First-principles data

| crystal | system | functional | remark | initial-state Ga 1s core-level shift (CLS) from the mean Ga binding energy in the defect-free film [eV] |
|---|---|---|---|---|
| melt-quenched amorphous InGaZnO4 (quench rate 3 K/ps) | Ga atom (neighbours O at 1.81, 1.83, 1.86 and 1.97 Å; nearest metal Zn at 2.87 Å), quenched, defect-free, sample ID 2 | r2SCAN meta-GGA | not checked against measurements; a learned potential made the glass | -0.15 |